cubic In2O3, silicon substitutional on oxygen, charge +4, Si relaxed off the site, like an interstitial beside a vacancy | r2SCAN | on-site force constant of Si (softest direction) 38.6 eV/Å² | on-site force constant of Si (intermediate direction) 45.4 eV/Å² | on-site force constant of Si (stiffest direction) 50.0 eV/Å²